DFT results

YAG (Al5Y3O12) in #230, Au_{Y}
functional: HSE06
r_min(Au–O), charge state q = -1: 2.22 angstrom
Δr(Au) from the lattice site, q = -1: 0.11 angstrom
r_min(Au–O), charge state q = -2: 2.47 angstrom
Δr(Au) from the lattice site, q = -2: 0.01 angstrom

B-Nb2O5 in #15, Au_{Nb}
functional: r²SCAN
r_min(Au–O), charge state q = -3: 2.06 angstrom
Δr(Au) from the lattice site, q = -3: 0.11 angstrom
r_min(Au–O), charge state q = -4: 1.96 angstrom
Δr(Au) from the lattice site, q = -4: 0.94 angstrom

ferroelectric LiNbO3 in R3c, Au on Nb's site
functional: DD-RSH-CAM
remark: this charge state isn't settled
r_min(Au–O), charge state q = +4: 1.90 angstrom
Δr(Au) from the lattice site, q = +4: 0.58 angstrom
r_min(Au–O), charge state q = +3: 1.94 angstrom
Δr(Au) from the lattice site, q = +3: 0.32 angstrom
r_min(Au–O), charge state q = +2: 1.93 angstrom
Δr(Au) from the lattice site, q = +2: 0.28 angstrom